r2SCAN run on random hcp Ru0.917Ti0.083 alloy finished: ⟨q_Bader(Ru)⟩ = -0.13 e, ⟨q_Bader(Ti)⟩ = 1.44 e